| compound | system | theory | remark | result |
|---|---|---|---|---|
| Cl/Si(001)-(2×1) | band of the symmetric Ge-H stretch of GeH3 bonded to Ge (one mode per cell) at the reacting site after the step GeH4(g) + Cl* → GeH3* + HCl(g) (at a surface Ge atom next to Si), 2.4 nm² per periodic cell | DFT (PBEsol) | not checked against measurements; the product may have lower forms; rough, from few k-points | infrared band strength per cell, summed over the two in-plane axes 2.4 km/mol |
| OH-terminated α-cristobalite SiO2(101) with 4.9 single Si-OH groups per nm² | band of the umbrella of CH3 bonded to N (4 modes per cell) at the reacting site after the step O-H* + HfCp(NMe2)3 → O-Hf(C5H5)(NMe2)2* + HNMe2, 1.6 nm² per periodic cell | DFT (PBEsol) | not checked against measurements; the product may have lower forms | IR intensity per cell from the dynamic dipole normal to the surface 10 km/mol |
| β-phase Si3N4 (0001) surface with areal densities of 6.0 NH2/nm² and 6.0 NH/nm² | band of the C-H stretch of CH3 bonded to N (the lower in wavenumber of 2 such; 2 modes per cell) at the reacting site after the step N-H* + SiMe3(NMe2) → N-SiMe2(NMe2)* + CH4, 1.5 nm² per periodic cell | DFT (PBEsol) | not checked against measurements; the product may have lower forms; rough, from few k-points | infrared band strength per cell, summed over the two in-plane axes 73 km/mol |